crystal; space group; system; method; remark; isotropic hyperfine parameter a for ²⁷Al [MHz]; axial part b of the aluminum-27 hyperfine interaction (A∥ = A_iso + 2b) [MHz]
wurtzite aluminium nitride; -; Cd_Al defect, charge +1, spin 1, about C1 symmetry, nucleus: Al with 4 N at 1.88 to 1.90 Å, 1.9 Å from the atom with the most spin, mean of 2 alike; DD-PBE0 on HSE06 geometries; the isotropic part lacks core polarization; -10.2; 0.42
alpha-aluminum(III) oxide; R-3c, no. 167; (C_O–Ga_Al) defect complex, charge +1, spin 1/2, about C1 symmetry, nucleus: Al with 5 O at 1.87 to 2.01 Å and 1 C at 1.94 Å, 1.94 Å from the atom with the most spin; r2SCAN on HSE06 geometries; "this charge is never the stable one; the isotropic part lacks core polarization"; -35.5; 0.74